First-principles data

| compound | space group | case | functional | result |
|---|---|---|---|---|
| AlMnRuTa | F-43m, No. 216 | -1.5% biaxial strain in the (001) plane, other dimensions held | LDA | average nearest-neighbor distance ⟨dNN⟩ 2.567 angstrom; distance from manganese to the closest atom in its first coordination shell 2.567 angstrom; distance from Mn to its farthest first-shell neighbor 2.567 angstrom |
| Ge8Se3Te5 | Cm, No. 8 | +3% biaxial strain in the (001) plane, other dimensions held | r2SCAN | average nearest-neighbor distance ⟨dNN⟩ 2.720 angstrom; distance from selenium to the closest atom in its first coordination shell 2.588 angstrom; distance from Se to its farthest first-shell neighbor 3.417 angstrom |
| Cd4SeTe3 | P-43m, No. 215 | +3.6% shear strain between [001] and [110] | PBEsol | average nearest-neighbor distance ⟨dNN⟩ 2.716 angstrom; distance from cadmium to the closest atom in its first coordination shell 2.667 angstrom; distance from Cd to its farthest first-shell neighbor 2.813 angstrom |
| Cu4S4Ti | I-42m, No. 121 | -4.5% biaxial strain in the (001) plane, other dimensions held | PBEsol | average nearest-neighbor distance ⟨dNN⟩ 2.212 angstrom; distance from titanium to the closest atom in its first coordination shell 2.253 angstrom; distance from Ti to its farthest first-shell neighbor 2.253 angstrom |